Task: estimate the r²SCAN result for the (110) surface of SrTaF7 (P21/m).
Answer: surface formation energy 0.37 J/m2

Q: What does r²SCAN give for the (131) face of Ba3Cu2ScInO5Te2 (Cmce) (remark: perhaps lowered by a distortion)?
A: The surface formation energy is 0.69 J/m2.

Q: What does r²SCAN give for the (100) face of Eu3GaO (P2_1/m)?
A: The surface formation energy is 0.64 J/m2.

Q: What does r2SCAN+rVV10 give for the (10-10) surface of Pt2Bi (P63/mmc)?
A: The surface formation energy is 0.48 J/m2.